Computed values

r²SCAN+U gives AsCa₈Mo₇O₃₂ [P4̄] an E_f of -2.58 eV atom⁻¹.

DFT-r2SCAN gives MgB12H12 [R3] an E_f of -0.26 eV atom⁻¹.

DFT-r2SCAN gives Ga₁₄O₂₀S [P1̄] an E_f of -2.00 eV atom⁻¹.

DFT-r2SCAN predicts that CTi₂ [P3̄m1] has an E_f of -0.70 eV atom⁻¹.